Q: What does r2SCAN meta-GGA give for the (11-20) surface of TiIr2RhAl4 (R-3m) (10.7 Å film) (remark: not the ground state)?
A: The mean distance to the closest neighbouring atom is 2.526 Å, the film thickness (nucleus to nucleus) is 9.400 Å and the minimum atomic pair distance r_min is 2.429 Å.

Task: estimate the HSE06 hybrid DFT result for the (100) surface plane of orthorhombic AlAuLa (Imm2) (6.9-Å-thick slab).
Answer: workfunction 3.45 eV

Task: estimate the r2SCAN meta-GGA result for a substitutional Ga impurity at the Au site in rhombohedral Au₂Sr₃ (R-3) (1 out of 12).
Answer: D(E) averaged from about 0.4 eV below to about 0.4 eV above EF 0.701 states/eV per atom

Task: estimate the DFT (PBEsol) result for a substitutional Hg impurity at the In site in CuAl2-type AgIn₂ (1 out of 16).
Answer: ΔE_sub 0.12 eV

Task: estimate the r2SCAN+D3(BJ) result for a neutral Se vacancy in NbWS3Se (Pm) (36-atom cell).
Answer: D(E) averaged from about 0.4 eV below to about 0.4 eV above EF 0.338 states/eV per atom

Task: estimate the PBEsol+DMFT result for monoclinic Co₂La₄Zn₃ (P2/m).
Answer: long-time d-shell moment in the paramagnet (maximum over sites) 0.271 Bohr magnetons, largest equal-time local magnetic moment of any d shell 1.450 Bohr magnetons and quasiparticle mass enhancement 1.238

Q: What does vdW-DF2 give for a substitutional B impurity at the C site in hexagonal BiC₂GeSc₄ (P-6m2) (1 out of 8) (remark: doubtful: the cells may differ in a second way, such as a distortion that only some of them made, so their differences needn't come from the stated change)?
A: The D(E) averaged from about 0.4 eV below to about 0.4 eV above EF is 0.347 states/eV per atom.

Q: What does HSE06 hybrid DFT give for a neutral Al antisite on the Ta site in triclinic Al₃Ru₅Ta₂ (P-1) (supercell of 30 atoms)?
A: The D(E) averaged from about 0.4 eV below to about 0.4 eV above EF is 0.298 states/eV per atom.

Task: estimate the DFT (PBEsol) result for orthorhombic Mg₂S₂SeZn (Cmc2₁).
Answer: bulk elastic modulus 60 GPa

Task: estimate the r2SCAN meta-GGA result for a substitutional Ru impurity at the Si site in cubic C₂N₄Si (Pn-3m) (1 out of 8).
Answer: lattice constant a 6.695 Å, average bond length at the dopant site (4 nearest neighbors) 1.868 Å and relative variation of the volume per atom 2.431 %

Task: estimate the r2SCAN meta-GGA result for rhombohedral Ba₂LaO₆Ta (R-3).
Answer: lattice constant a 6.155 Å and c-axis length 14.81 Å

Q: What does WC give for the (010) surface plane of monoclinic Pb₃S₂Se (P2₁/m) (4.2-Å-thick slab) (remark: doubtful: it includes the strain energy of another functional's geometry)?
A: The γ_surf is 0.29 J/m^2.